DFT results

SiO2 on the (0001) and (000-1) surfaces of 4H-SiC, interstitial H (charge +1; at the interface at the C face (000-1) of 4H-SiC; nearest its centre are H at 0.0 Å, C at 1.1 Å and Si at 1.8 Å) in a stack | PBEsol on HSE06 geometries (remark: atoms' shifts narrowly missed their lab check; one small model of the interface) | initial-state C 1s binding-energy shift caused by the defect (one atom 1.1 Å from the defect's centre): 1.65 eV | initial-state Si 2p binding-energy shift caused by the defect (one atom 1.8 Å from the defect's centre): 1.26 eV | initial-state Si 2p binding-energy shift caused by the defect (one atom 2.0 Å from the defect's centre): 0.99 eV | initial-state O 1s binding-energy shift caused by the defect (one atom 2.2 Å from the defect's centre): 0.82 eV | initial-state C 1s binding-energy shift caused by the defect (one atom 2.4 Å from the defect's centre): 0.73 eV | initial-state Si 2p binding-energy shift caused by the defect (one atom 2.5 Å from the defect's centre): 0.63 eV